{"formula": "single W adatom on the Cu(111) surface alloy with 25 at.% Al in the outermost layer", "xc": "r2SCAN+rVV10", "remark": "functionals disagree on its spin; the added element's arrangement is assumed", "nearest-neighbor Cu distance at the lowest-energy site [Å]": 2.44, "elevation above the unadsorbed surface's outermost atom at the energetically lowest site [Å]": 1.75, "Bader charge q in the most favorable site [e]": 0.20, "Hirshfeld spin moment (absolute value) of the adsorbed atom at its global-minimum adsorption site [Bohr magnetons]": 3.32}